Calculated properties

Q: What does r²SCAN+rVV10 give for TaN(10$\bar{1}$0) [P$\bar{6}$2m] on a rhombohedral BaTiO$_{3}$(11$\bar{2}$0) substrate?
A: The shortest film–substrate distance is 2.01 Å and the interface dipole barrier is 0.346 eV.